[r2SCAN+U] double perovskite NiMnIn₂O₆: energy lowering from the most stable collinear to a spiral spin structure = 0.0 meV per magnetic atom, turn angle per unit length of the magnetic spiral = 0 ° per nm, canting angle from collinear alignment of the spin spiral's closest spins that rotate relative to each other = 0.00 degrees, fraction of the spin-twist energy cost canceled by competing exchange interactions = 35 %